Computed values

compound; space group; case; theory; remark; result
zinc blende Si0.5Ge0.5; #216; point defect Nb_{Si}, an ordered alloy, charge -1, spin 1, about Td symmetry; PBEsol on HSE06 geometries; -; "net unpaired spin on all germanium atoms combined 0.38 electrons; net unpaired spin on all niobium atoms combined 1.32 electrons; net unpaired spin on all silicon atoms combined 0.30 electrons"
monoclinic ZrO2; P21/c; Ge on Zr's site next to Sr on Zr's site, charge -1, spin 1/2, about C1 symmetry; hybrid DFT (HSE06); this charge is never the stable one; "net unpaired spin on all germanium atoms combined -0.01 electrons; net unpaired spin on all oxygen atoms combined 1.02 electrons; net unpaired spin on all strontium atoms combined 0.01 electrons; net unpaired spin on all zirconium atoms combined -0.03 electrons"
Ge-I; -; point defect Ti_{i}, at the measured lattice, charge +2, spin 1, about C3v symmetry; hybrid DFT (HSE06); -; "net unpaired spin on all germanium atoms combined 0.50 electrons; net unpaired spin on all titanium atoms combined 1.50 electrons"